Simulation summary

According to LDA, trigonal ordered NaGaSe1.5Te0.5 in No. 156 has a density of states within about 0.4 eV of the Fermi energy of 0.605 states/eV per atom.